| compound | symmetry | functional | saturation magnetic polarisation Js [T] |
|---|---|---|---|
| orthorhombic CsYb2F7 | Cmmm | r2SCAN meta-GGA | 0.14 |